Calculated properties

Calculations on a surface Zr atom (bonded to 5 O, and to Cl of the adsorbate; 1.0 Å below the adsorbate-free surface's top heavy atom; one of 2 alike) beside the adsorbed product of the step SiCl3* → SiCl2* + Cl* (earlier: Si2Cl6 dissociates at its bond to SiCl3; SiCl3 = trichlorosilyl) on bare monoclinic ZrO2(-111) (coverage 0.75 per nm²) with r²SCAN+rVV10 (remark: the product may have lower forms) yield a Zr-O bond length (min) of 1.94 Å, a maximum Zr–O bond length of 2.18 Å and a Zr–Cl(ads) bond length of 2.99 Å.